First-principles data

Formula	Space group	Case	Theory	Result
Na2SeF6	P-31m	-	r2SCAN	field gradient Vzz (F) 13.9 ×10²¹ V/m²; field gradient's asymmetry (F) 0.14
Cs$_2$RbH$_3$	I4/mmm	-	r2SCAN+rVV10 shifted to the HSE06 gap	onset of direct absorption at 1 per μm 3.36 eV; computed onset above band gap 0.00 eV; onset of direct absorption at 10 per μm 3.91 eV; direct absorption at 589 nm 0.00 per μm; efficiency of an ideal solar cell 0.5 μm thick by direct absorption 1.9 %
LiCrP$_2$O$_7$	P2$_1$	-	r2SCAN+U shifted to the HSE06 gap	refractive index at 589 nm (at 41° from c) 1.66; refractive index at 589 nm (along b) 1.69; refractive index at 589 nm (at 22° from a) 1.70
RhSbTe	P2$_1$/c	-	r2SCAN	volume 23.2 Å³ per atom
Sc6MgIn	P4/mmm	-	r2SCAN	mean Bader charge (Sc) 0.50 e; mean Bader charge (Mg) -0.54 e; mean Bader charge (In) -2.47 e
La$_5$AuSe$_8$	I$\bar{4}$	-	r2SCAN+rVV10	nearest neighbours (Au–Se) 2.88 Å; nearest neighbours (La–Se) 2.98 Å
Sr$_3$Ir$_4$Si$_4$	I$\bar{4}$3m	-	r2SCAN	elastic constant (C11) 226 GPa; elastic constant (C12) 85.5 GPa; elastic constant (C44) 56.6 GPa
KCr$_3$(SO$_4$)$_2$(OH)$_6$	R$\bar{3}$m	-	HSE06	computed least direct gap 4.50 eV
Sn3GeS4	Pm	119Sn Mössbauer spectrum	r2SCAN+rVV10	mean isomer shift against CaSnO3 or SnO2 3.29 mm/s
Y2PdGa6	Fm-3m	-	r2SCAN	states at the Fermi level 0.24 per eV per atom
HfZr4Ru5	P4/mmm	-	r2SCAN	resistivity times mean free path along worst axis 21.1 ×10⁻¹⁶ Ω m²
CsLaIn2Cl6	R3	-	r2SCAN+rVV10	formation energy -1.95 eV per atom
LaNb$_2$Ge$_2$	I4/mmm	-	r2SCAN	mean Bader basin volume (La) 21.7 Å³; mean Bader basin volume (Nb) 18.3 Å³; mean Bader basin volume (Ge) 23.1 Å³
Cr$_3$Ni$_2$Rh$_3$	Immm	-	r2SCAN	states at the Fermi level per eV per atom of its element (Cr 3d) 0.95; states at the Fermi level per eV per atom of its element (Ni 3d) 0.83; states at the Fermi level per eV per atom of its element (Rh 4d) 0.68
Ag$_2$PdAlF$_6$	P$\bar{1}$	-	HSE06	computed band gap 2.51 eV
Rh2SeSCl2	Cm	-	r2SCAN+rVV10	formation energy -0.76 eV per atom
Ni5Pd2Pt5	C2/m	-	r2SCAN+SOC	magnetic anisotropy constant 1.94 MJ/m³; magnetic anisotropy energy 0.39 meV per magnetic atom; magnetic anisotropy field 9.5 T; magnetic hardness parameter 3.03; bound on the energy product 53 kJ/m³; spin magnetisation 0.52 T
ZrV2B6	P6/mmm	-	r2SCAN	field gradient Vzz (Zr) 1.94 ×10²¹ V/m²; field gradient's asymmetry (Zr) 0.04; quadrupole coupling size (Zr) 8.26 MHz; highest NQR line (Zr) 2.48 MHz; field gradient Vzz (V) 1.57 ×10²¹ V/m²; field gradient's asymmetry (V) 0.31
C$_9$H$_{13}$N$_4$NdO$_9$	P$\bar{1}$	-	r2SCAN+rVV10	volume 8.9 Å³ per atom
C$_6$H$_{10}$NNaO$_9$S	P$\bar{1}$	-	r2SCAN+rVV10	elastic constant (C24) 1.9 GPa; elastic constant (C25) -3.0 GPa; elastic constant (C26) 1.5 GPa; elastic constant (C34) -0.1 GPa; elastic constant (C35) -2.5 GPa; elastic constant (C36) -3.7 GPa
X1-Er$_2$SiO$_5$	-	-	r2SCAN	mean Bader charge (Er) 2.24 e; mean Bader charge (Si) 3.31 e; mean Bader charge (O) -1.56 e
Y$_4$Au$_3$Al	Pmm2	-	r2SCAN	interband ε2 (3 eV) 5.0; interband ε2 (5 eV) 7.3
Ti$_3$FeIr$_2$GaAl$_2$	Amm2	-	r2SCAN	nearest neighbours (Fe–Al) 2.44 Å; nearest neighbours (Fe–Ga) 2.45 Å; nearest neighbours (Ir–Al) 2.55 Å; nearest neighbours (Ti–Ir) 2.69 Å
ordered Zr$_{0.5}$Ti$_{0.5}$O$_2$	I4$_1$/a	-	r2SCAN+SOC	valence spin splitting 0.00 meV; valence spin splitting coefficient α 0.00 eV Å; conduction spin splitting 0.00 meV; conduction spin splitting coefficient α 0.00 eV Å